When the neutral V_Nb defect (site 2 of 2) in Ta4Nb2C3 in #156 (36-atom supercell, elemental reference states) is calculated with SCAN+rVV10 (remark: doubtful: it includes the strain energy of another functional's geometry), the energy of formation is 5.21 eV. When the neutral Cu_Sn defect in Cu7Sn in #225 (32-atom supercell, Sn-rich conditions) is calculated with AM05 (remark: doubtful: it includes the strain energy of another functional's geometry), the energy of formation is -0.36 eV. We ran DFT (PBEsol) on the neutral S_Pb defect (site 1 of 7) in Pb7SSe2Te4 in #1 (28-atom supercell, elemental reference states) and found that its energy of formation is 1.87 eV. We ran hybrid DFT (HSE06) on the neutral As_P defect (site 2 of 7) in In5Al3P7As in #160 (64-atom supercell, elemental reference states) (remark: doubtful: it includes the strain energy of another functional's geometry) and found that its energy of formation is 0.15 eV. When a neutral N vacancy (site 2 of 4) in Mg2SnGeN4 in Pc (32-atom cell, from the pure elements) is calculated with SevenNet-l3i5+D3(BJ) (machine-learned potential), the energy of formation is 2.66 eV. When the neutral V_Al defect in CaPt3Al2 in #191 (36-atom supercell, elemental reference states) is calculated with DFT (r2SCAN), the energy of formation is 2.48 eV. When the neutral V_Se defect in a sheet of PtSe2Br2 (20-atom supercell, elemental reference states) is calculated with MACE-MPA-0+D3(BJ) (machine-learned potential), the energy of formation is 2.12 eV. When the neutral V_Zn defect in LaSc2Zn in #123 (32-atom supercell, elemental reference states) is calculated with DFT (r2SCAN), the energy of formation is 1.88 eV. When the neutral V_Zr defect (site 5 of 5) in HfZr12Al3 in #123 (32-atom supercell, elemental reference states) is calculated with MACE-MPA-0 (machine-learned potential), the energy of formation is 2.23 eV. We ran hybrid DFT (HSE06) on the neutral V_Pt defect in W2RuPt in #139 (32-atom supercell, elemental reference states) (remark: doubtful: it includes the strain energy of another functional's geometry) and found that its energy of formation is 5.00 eV. When the neutral V_Ag defect (site 1 of 4) in MgAg8Sn2 in #2 (33-atom supercell, elemental reference states) is calculated with DFT (r2SCAN), the energy of formation is 0.48 eV. We ran DFT (PBEsol) on the neutral P_S defect in Cs3PS3 in #160 (28-atom supercell, elemental reference states) and found that its energy of formation is 2.24 eV. We ran DFT (r2SCAN) on the neutral O_i defect in YPd9In2 in #123 (24-atom supercell, elemental reference states) and found that its energy of formation is -0.79 eV. We ran optB88-vdW on the neutral Ca_Ba defect (site 1 of 5) in Ba5Ca in #38 (36-atom supercell, Ca-rich conditions) (remark: doubtful: it includes the strain energy of another functional's geometry) and found that its energy of formation is 0.17 eV. When the neutral Ti_Pt defect (13-fold site) in TiPt2CuAl2 in #10 (36-atom supercell, elemental reference states) is calculated with hybrid DFT (HSE06) (remark: doubtful: it includes the strain energy of another functional's geometry), the energy of formation is 0.99 eV. We ran optB88-vdW on the neutral V_Sr defect in SrRuGe3 in #194 (30-atom supercell, elemental reference states) (remark: doubtful: it includes the strain energy of another functional's geometry) and found that its energy of formation is 2.34 eV.